We ran HSE06 on orthorhombic Ba2Mg3CdSb4 (C222) and found that its hole mass (harmonic mean over directions) is 0.266 m_e, its shear modulus (Hill average) is 16.22 GPa, its Young's modulus (Hill average) is 42.38 GPa, its highest zone-centre vibration of the computed cell is 284.9 cm⁻¹, its energy of mixing from BaMg2Sb2 and BaCd2Sb2 in the I4/mmm structure is -4.683 meV/atom and its Poisson's ratio (Hill average) is 0.306.

When orthorhombic Ca2MgTe2S (Immm) is calculated with GGA-PBEsol, the hole mass (harmonic mean over directions) is 0.627 m_e, the shear modulus (Hill average) is 29.17 GPa, the Young's modulus (Hill average) is 72.56 GPa, the Poisson's ratio (Hill average) is 0.244 and the longitudinal speed of sound in a polycrystal is 4.609 km/s.

When cubic Mg4AlNbO8 (F-43m) is calculated with GGA-PBEsol, the hole mass (harmonic mean over directions) is 1.735 m_e, the shear modulus (Hill average) is 82.30 GPa, the Young's modulus (Hill average) is 210.4 GPa, the elastic constant C11 is 245.3 GPa and the elastic constant C12 is 115.0 GPa.

We ran GGA-PBEsol on tetragonal Pb2GaNbO6 (I4/m) (remark: doubtful) and found that its hole mass (harmonic mean over directions) is 0.488 m_e.

When monoclinic Ac2YTl3Te6 (C2/m) is calculated with r²SCAN, the hole mass (harmonic mean over directions) is 0.272 m_e and the energy of mixing from AcTlTe2 and YTlTe2 in the R-3m structure is 9.305 meV/atom.

When Sr2SbSnP (P21/m) is calculated with r²SCAN, the hole mass (harmonic mean over directions) is 2.455 m_e.

When monoclinic Ba2SrPbPt2O6 (Cm) is calculated with r²SCAN, the hole mass (harmonic mean over directions) is 1.641 m_e, the highest zone-centre vibration of the computed cell is 583.3 cm⁻¹ and the energy of mixing from BaSrPtO3 and BaPbPtO3 in the C2/m structure is -0.363 meV/atom.

When orthorhombic Mg7S3Te4 (Imm2) is calculated with BLYP, the hole mass (harmonic mean over directions) is 0.511 m_e.

We ran WC on rhombohedral CaMgSe2 (R-3m) and found that its hole mass (harmonic mean over directions) is 0.388 m_e.

When triclinic LiAgIn2SeS3 (P1) is calculated with GGA-PBEsol, the hole mass (harmonic mean over directions) is 0.382 m_e, the shear modulus (Hill average) is 15.50 GPa, the Young's modulus (Hill average) is 41.86 GPa, the highest zone-centre vibration of the computed cell is 362.6 cm⁻¹, the energy of mixing from LiAgIn2S4 and LiAgIn2Se4 in the I-4 structure is 1.593 meV/atom and the Poisson's ratio (Hill average) is 0.350.

We ran GGA-PBEsol on triclinic Zn4SeS3Cl4 (P1) (remark: doubtful) and found that its hole mass (harmonic mean over directions) is 1.467 m_e.

When rhombohedral HfTeH2 (R3m) is calculated with GLLB-SC, the hole mass (harmonic mean over directions) is 0.285 m_e.

When rhombohedral CsBiS2 (R3m) is calculated with r²SCAN, the hole mass (harmonic mean over directions) is 1.635 m_e.

We ran LDA on monoclinic Y2Tl2Te3S (Cm) and found that its hole mass (harmonic mean over directions) is 0.383 m_e.

When rhombohedral Pb8S3Se4Te (R3m) is calculated with GGA-PBEsol (remark: doubtful: the gap is so narrow that the bands may be inverted), the hole mass (harmonic mean over directions) is 0.099 m_e.

When rhombohedral MgIn2SiO6 (R-3) is calculated with r²SCAN, the hole mass (harmonic mean over directions) is 2.051 m_e and the highest zone-centre vibration of the computed cell is 743.1 cm⁻¹.